{"formula": "Zr2Mo2C3", "sg": "C2/m", "xc": "PBEsol", "density [g/cm³]": 7.58, "energy above competing phases [meV/atom]": -10, "states at Fermi level [per eV per atom]": 0.48}
{"formula": "ZrNi15Sb4", "sg": "P4/mmm", "xc": "r2SCAN", "density [g/cm³]": 9.59, "energy above competing phases [meV/atom]": 49, "cohesive energy [eV/atom]": 4.44, "states at Fermi level [per eV per atom]": 0.76}
{"formula": "Cs4TlBi3", "sg": "P21/c", "xc": "r²SCAN+rVV10", "density [g/cm³]": 6.19, "energy above competing phases [meV/atom]": 40, "cohesive energy [eV/atom]": 2.10, "states at Fermi level [per eV per atom]": 0.11}
{"formula": "MnFeO(BO3)", "sg": "Pnma", "xc": "r²SCAN+U", "density [g/cm³]": 4.32}
{"formula": "LaGaTe2", "sg": "Pmc21", "xc": "r2SCAN", "density [g/cm³]": 6.05, "energy above competing phases [meV/atom]": 57, "cohesive energy [eV/atom]": 4.06, "states at Fermi level [per eV per atom]": 0.08}
{"formula": "LiYGe", "sg": "F-43m", "xc": "r²SCAN+rVV10", "density [g/cm³]": 3.93, "energy above competing phases [meV/atom]": 151, "cohesive energy [eV/atom]": 4.02}
{"formula": "LiInS2", "sg": "R-3m", "xc": "r²SCAN+rVV10", "density [g/cm³]": 4.16, "energy above competing phases [meV/atom]": 11, "cohesive energy [eV/atom]": 3.71, "measured": "LiInS2 (Pna21): density = 3.52 g/cm³ (single crystal, as-grown, yellowish)"}
{"formula": "Ag2HgGeS4", "sg": "Pna21", "xc": "r2SCAN", "density [g/cm³]": 5.53, "energy above competing phases [meV/atom]": -9, "cohesive energy [eV/atom]": 3.04, "measured": "Ag2HgGeS4 (orthorhombic): density = 5.629 g/cm³ (calculated from X-ray cell)"}
{"formula": "Ca4Bi2O", "sg": "I4/mmm", "xc": "r2SCAN", "density [g/cm³]": 5.34, "energy above competing phases [meV/atom]": -59, "cohesive energy [eV/atom]": 3.98}
{"formula": "ZrCoP", "sg": "Pnma", "xc": "r2SCAN", "density [g/cm³]": 7.27, "energy above competing phases [meV/atom]": -66, "cohesive energy [eV/atom]": 5.74, "states at Fermi level [per eV per atom]": 0.14}
{"formula": "NbPdB", "sg": "Cmcm", "xc": "r²SCAN+rVV10", "density [g/cm³]": 9.39, "energy above competing phases [meV/atom]": 1, "cohesive energy [eV/atom]": 6.50, "states at Fermi level [per eV per atom]": 0.43}
{"formula": "TlSrCl3", "sg": "Pnma", "xc": "r²SCAN+rVV10", "density [g/cm³]": 4.25, "energy above competing phases [meV/atom]": 50, "cohesive energy [eV/atom]": 3.85}
{"formula": "K2ZnBr3Cl", "sg": "P21/m", "xc": "r²SCAN+rVV10", "density [g/cm³]": 3.23, "energy above competing phases [meV/atom]": 5, "cohesive energy [eV/atom]": 3.01}
{"formula": "Be2Ge2SbP3", "sg": "C2", "xc": "r2SCAN", "density [g/cm³]": 4.08, "energy above competing phases [meV/atom]": 57, "cohesive energy [eV/atom]": 3.72}
{"formula": "HfTiO4", "sg": "P-1", "xc": "r2SCAN", "density [g/cm³]": 7.40, "energy above competing phases [meV/atom]": 16, "cohesive energy [eV/atom]": 7.28, "measured": "HfTiO4 (Pbcn): density = 7.21 g/cm³"}
{"formula": "SrHg2Te3", "sg": "Cc", "xc": "r²SCAN+rVV10", "density [g/cm³]": 7.05, "energy above competing phases [meV/atom]": 118, "cohesive energy [eV/atom]": 2.47}
{"formula": "CsNd2CuSe4", "sg": "Cmcm", "xc": "r2SCAN", "density [g/cm³]": 5.69, "energy above competing phases [meV/atom]": -19}
{"formula": "Ir2Sn3", "sg": "P63/mmc", "xc": "r2SCAN", "density [g/cm³]": 11.92, "energy above competing phases [meV/atom]": 21, "cohesive energy [eV/atom]": 5.07, "states at Fermi level [per eV per atom]": 0.32}
{"formula": "Ba2CrMoO6", "sg": "Fm-3m", "xc": "r2SCAN", "density [g/cm³]": 6.75, "energy above competing phases [meV/atom]": 12, "cohesive energy [eV/atom]": 5.76, "states at Fermi level [per eV per atom]": 0.23}
{"formula": "BaLaTi2O6", "sg": "P4/mmm", "xc": "r2SCAN", "density [g/cm³]": 6.24, "energy above competing phases [meV/atom]": -12, "cohesive energy [eV/atom]": 6.74, "states at Fermi level [per eV per atom]": 0.28}
{"formula": "ThPtAl4", "sg": "Cmcm", "xc": "r2SCAN", "density [g/cm³]": 7.75, "energy above competing phases [meV/atom]": 41, "cohesive energy [eV/atom]": 5.08, "states at Fermi level [per eV per atom]": 0.24}
{"formula": "chalcopyrite AgAlSe2", "sg": "I-42d", "xc": "r²SCAN+rVV10", "density [g/cm³]": 5.01, "energy above competing phases [meV/atom]": -40, "cohesive energy [eV/atom]": 3.79, "measured": "density = 5.07 g/cm³ (chalcopyrite, X-ray)"}
{"formula": "GaAl2Te3", "sg": "C2/m", "xc": "r2SCAN", "density [g/cm³]": 4.27, "energy above competing phases [meV/atom]": -1, "cohesive energy [eV/atom]": 3.28}
{"formula": "La2InH2", "sg": "I4/mmm", "xc": "r2SCAN", "density [g/cm³]": 6.11, "energy above competing phases [meV/atom]": -20, "cohesive energy [eV/atom]": 3.71, "states at Fermi level [per eV per atom]": 0.31}